Calculated properties

formula & functional & remark & computed insulator gap [eV] \\
\hline
Mg$_{0.7}$Zr$_{0.3}$O$_{1.3}$–GaN interface & dielectric-dependent PBE0 & a learned potential made the glass & 5.958 \\
Si$_{0.6}$Ge$_{0.4}$O$_{1.45}$N$_{0.36}$–GaN interface & dielectric-dependent PBE0 & a learned potential made the glass & 6.299 \\
Ta$_{0.7}$Lu$_{0.3}$O$_{2.2}$–4H-SiC interface & dielectric-dependent PBE0 & a learned potential made the glass & 5.658 \\
amorphous Zn0.8Ti0.2O1.2 on GaN & dielectric-dependent PBE0 & a learned potential made the glass & 3.963 \\
amorphous Ca0.9Zn0.1O1 on Si & dielectric-dependent PBE0 & a learned potential made the glass; this method failed its lab check & 4.797 \\
Ti$_{0.9}$Al$_{0.1}$O$_{1.95}$–4H-SiC interface & dielectric-dependent PBE0 & a learned potential made the glass & 4.752 \\
amorphous Hf0.7Sn0.3O1.71N0.19 on 4H-SiC & dielectric-dependent PBE0 & a learned potential made the glass & 4.389 \\
Si$_{0.5}$Ti$_{0.5}$O$_{1.22}$N$_{0.52}$–4H-SiC interface & dielectric-dependent PBE0 & a learned potential made the glass & 4.574 \\
Hf$_{0.9}$Al$_{0.1}$O$_{1.19}$N$_{0.51}$–MoS$_2$ monolayer interface & dielectric-dependent PBE0 & a learned potential made the glass; this method failed its lab check & 4.380 \\
Mg$_{0.7}$Ta$_{0.3}$O$_{1.45}$–GaN interface & dielectric-dependent PBE0 & a learned potential made the glass & 6.243 \\
amorphous Y0.9Sc0.1O1.5 on 4H-SiC & dielectric-dependent PBE0 & a learned potential made the glass & 5.652 \\
GaNbO$_4$–GaN interface & dielectric-dependent PBE0 & a learned potential made the glass & 5.633 \\